| compound | case | theory | remark | result |
|---|---|---|---|---|
| B on Si's site with added H near the interface of pseudomorphic Si0.75Ge0.25 on Si(001) | 0.7 Å into the Si0.75Ge0.25 from interface 1 | HISS | one site in one model; a metastable level in HSE06; the passivant doesn't stay bonded at the defect; the same calculation in HSE06 missed its lab check | -1/-2 CTL relative to the Si$_{0.75}$Ge$_{0.25}$ VBM 0.69 eV |
| a regular Si-Si bond near the interface of SiO2 on Si0.75Ge0.25(001) strained to Si | 1.5 Å into the Si0.75Ge0.25 from interface 1, at a site bonded to 1 O + 3 Si | HISS | one site in one model; one charge is only metastable; the same calculation in HSE06 missed its lab check | +2/0 CTL relative to the Si$_{0.75}$Ge$_{0.25}$ VBM -0.78 eV |